Simulation summary

hydroxylated m-HfO<sub>2</sub>(-111) slab with 2.3 singly coordinated and 2.3 bridge-bonded OH groups per nm² of surface, Hf atom (in C2H6HfN; bonded to N, and to 4 O of the surface) of the adsorbed product of the step O-H* + (O)2Hf(NMe2)2* → (O)3Hf(NMe2)* + HNMe2 (earlier: Hf(NMe2)4 binds at O-H and loses NMe2 as HNMe2, then the grafted group loses NMe2 as HNMe2 to another O-H), coverage 0.76 per nm² by HSE06 ΔSCF on r2SCAN+rVV10 geometries (remark: its lab check passed, but had no case like this; the product may have lower forms; less sure for a transition metal in a compound) -> Hf 4f7/2 binding energy shift relative to the substrate peak -1.10 eV